First-principles data

When a $\mathrm{Ti_{Sc}}$ center (next to 1 Pd, 4 Rh and 3 Zn) in Sc$_{4}$Rh$_{2}$PdZn [R$\bar{3}$m] (1 in 16) is calculated with DFT-PBEsol, the substitution energy is 0.59 eV. We ran DFT-HSE06 on Si substituting for Al (3-fold site) in La3Al2I2 [P-1] (1 in 8) and found that its substitution energy is -0.72 eV.